Crystal	Case	Functional	d_min(S_ads-W_surf) [Å]
PhSH adsorbed on W(110), with half a layer of O in threefold hollows (2×1)	coverage 0.88 per nm², intact	vdW-DF2	2.85